Computed values

Calculations on Nb2RuTe4 (110) (C2/m, no. 12) (7.1 Å film) with DFT (r2SCAN) yield a surface energy per unit area of 0.63 J/m².
With DFT (LDA), we obtain for SnTe3 (110) (P4/mmm, no. 123) (18.9 Å film) a DOS near EF (about ±0.2 eV) of 0.429 states/eV per atom.
With DFT-PBEsol, we obtain for MgZn2Al2 (100) (I4/mmm, no. 139) (5.8 Å film) a surface energy per unit area of 1.12 J/m².
Calculations on the (100) surface of CaZn2AlSi (Imm2) (12.0 Å film) with DFT (LDA) yield a work function Φ of 4.03 eV.